Q: What does DFT-r2SCAN give for CeRuSi (P4/nmm)?
A: The single-crystal elastic constant C11 is 191 GPa, the single-crystal elastic constant C12 is 71.3 GPa, the single-crystal elastic constant C13 is 37.0 GPa, the single-crystal elastic constant C33 is 101 GPa, the single-crystal elastic constant C44 is 30.2 GPa and the single-crystal elastic constant C66 is 103 GPa.

Q: What does DFT-r2SCAN give for Pt$_6$Pd$_3$Mg (P2$_1$/m, monoclinic)?
A: The DOS at E$_F$ with SOC is 1.17 per eV per atom.

Q: What does DFT-r2SCAN give for Al$_2$RhTa$_3$C (Fd-3m, cubic)?
A: The wavelength of the dip in reflectivity is 540 nm and the dip reflectance is 49 %.

Task: estimate the r2SCAN+U result for FeN$_2$H$_6$PO$_4$ (P2$_1$/c, monoclinic).
Answer: shear modulus μ 26.0 GPa, elastic modulus 67.9 GPa, Poisson's ratio 0.30, mass density 2.50 g/cc, bulk modulus B 54.4 GPa and universal anisotropy index A^U 2.4

Q: What does DFT-r2SCAN give for Na3Ca2BiO6 (Fddd)?
A: The shear modulus μ is 53.3 GPa, the elastic modulus is 132 GPa, the Poisson's ratio is 0.23, the mass density is 4.71 g/cc, the bulk modulus B is 82.1 GPa and the universal anisotropy index A^U is 0.13.

Task: estimate the r2SCAN+U result for VSr$_3$Si$_2$O$_8$ (P-3m1, trigonal).
Answer: θ$_{CW}$ -19 K

Task: estimate the DFT-r2SCAN result for AuIrZr$_2$ (P4/mmm, tetragonal).
Answer: minimum zirconium–iridium bond distance d$_{min}$ 2.84 Å and minimum zirconium–gold bond distance d$_{min}$ 3.01 Å

Q: What does DFT-r2SCAN give for K$_2$Np$_3$O$_{14}$Te$_2$ (P-1, triclinic)?
A: The electron effective mass is 17.00 mₑ.

Q: What does DFT-HSE06 give for NpNa$_2$Rb$_3$O$_6$ (C2/m, monoclinic)?
A: The theoretical minimum direct energy gap is 3.32 eV, the theoretical band gap including spin-orbit coupling is 2.88 eV and the theoretical lowest direct bandgap including spin-orbit interaction is 2.91 eV.

Task: estimate the DFT-r2SCAN result for Zn$_3$PdBa$_2$ (Fmmm, orthorhombic).
Answer: cell volume per atom 27.4 Å³ per atom

Q: What does DFT-r2SCAN give for Pd$_2$Ni$_7$La$_3$ (R-3m, rhombohedral)?
A: The Pd 4d orbital occupancy per atom is 9.3 and the mean energy of the filled palladium 4d states measured from the Fermi level is -3.24 eV.

Q: What does DFT-r2SCAN give for Ga$_2$PdSrGe (Imm2, orthorhombic)?
A: The mean Bader charge on strontium atoms is 1.37 e, the mean Bader charge on palladium atoms is -0.71 e, the mean Bader charge on gallium atoms is -0.03 e and the mean Bader charge on germanium atoms is -0.60 e.

Q: What does DFT-HSE06 give for C$_7$H$_9$N (Fdd2, orthorhombic)?
A: The theoretical minimum direct energy gap is 5.25 eV and the theoretical band gap including spin-orbit coupling is 5.24 eV.

Task: estimate the r2SCAN+U+rVV10 result for TiFr$_3$Cl$_6$ (C2/c, monoclinic).
Answer: abs(m$_{spin}$) on Ti (SOC) 0.84 μ_B and spin contribution to the total magnetic moment with SOC 1.00 μB per formula unit

Q: What does DFT-r2SCAN give for TlMgF5 (C2/c)?
A: The formation enthalpy is -2.77 eV atom⁻¹.

Q: What does DFT-r2SCAN give for SnV$_2$Zr$_2$Si (P4mm, tetragonal)?
A: The cell volume per atom is 18.1 Å³ per atom.

Task: estimate the DFT-r2SCAN result for CuLaGe (P-6m2, hexagonal).
Answer: g(E$_F$) 0.45 per eV per atom

Q: What does DFT-r2SCAN give for Ag9Zn2Al (P4/mmm)?
A: The nearest-neighbour spacing d(Ag–Ag) is 2.85 Å, the minimum silver–aluminum bond distance d$_{min}$ is 2.86 Å and the minimum silver–zinc bond distance d$_{min}$ is 2.86 Å.

Task: estimate the r2SCAN+rVV10 result for Bi$_3$Ca$_{10}$Sb$_3$ (P-62m, hexagonal) (remark: metallic, and in good metals electrons carry most of the heat).
Answer: K/μ 1.41, longitudinal speed of sound 4.04 km s⁻¹, transverse speed of sound 2.44 km s⁻¹, mean acoustic wave velocity 2.70 km s⁻¹, T$_{Debye}$ 255 K and glass limit of κ$_{lat}$ 0.50 W/(m K)

Q: What does DFT-r2SCAN give for Al$_2$Pd$_3$Ba (P6/mmm, hexagonal)?
A: The Ba 5p orbital occupancy per atom is 5.9, the mean energy of the filled barium 5p states measured from the Fermi level is -13.84 eV, the Pd 4d orbital occupancy per atom is 9.4, the mean energy of the filled palladium 4d states measured from the Fermi level is -3.59 eV, the Al 3p orbital occupancy per atom is 2.2 and the mean energy of the filled aluminum 3p states measured from the Fermi level is -3.20 eV.

Q: What does DFT-r2SCAN give for CrFe (P4/nmm)?
A: The CIELAB lightness L* is 80, the colour parameter a* is 1, the b* is 2 and the C* is 2.

Task: estimate the DFT-r2SCAN result for Pt$_2$Ti$_2$Y (I4/mmm, tetragonal).
Answer: interband contribution to ε$_2$ at 3 eV 9.0 and interband contribution to ε$_2$ at 5 eV 11

Q: What does DFT-r2SCAN give for Fe$_2$Mn (C2/m, monoclinic)?
A: The bulk modulus is 116 GPa.

Task: estimate the DFT-r2SCAN result for Ni$_3$Nb$_2$Se$_8$ (Pbam, orthorhombic).
Answer: single-crystal elastic constant C44 16.5 GPa, single-crystal elastic constant C55 19.8 GPa and single-crystal elastic constant C66 31.0 GPa